Simulation summary

| crystal | symmetry | functional | remark | result |
|---|---|---|---|---|
| Y4C2P | Cmcm | DFT (r2SCAN) | - | second-order elastic constant C44 55.0 GPa; second-order elastic constant C55 68.3 GPa; second-order elastic constant C66 82.1 GPa |
| Mg3PdSn | Pmma | DFT (r2SCAN) | - | second-order elastic constant C11 102 GPa; second-order elastic constant C12 25.1 GPa; second-order elastic constant C13 36.8 GPa; second-order elastic constant C22 142 GPa; second-order elastic constant C23 38.2 GPa; second-order elastic constant C33 83.5 GPa |
| Pt2AuSi4 | R-3m | DFT (r2SCAN) | elastically unstable | second-order elastic constant C11 184 GPa; second-order elastic constant C12 146 GPa; second-order elastic constant C13 94.3 GPa; second-order elastic constant C33 315 GPa; second-order elastic constant C44 -37.8 GPa; second-order elastic constant C14 -23.7 GPa |
| Ba2Mn2As2O | C2/m | DFT (r2SCAN) | - | second-order elastic constant C11 126 GPa; second-order elastic constant C12 22.2 GPa; second-order elastic constant C13 33.3 GPa; second-order elastic constant C22 108 GPa; second-order elastic constant C23 36.1 GPa; second-order elastic constant C33 77.2 GPa |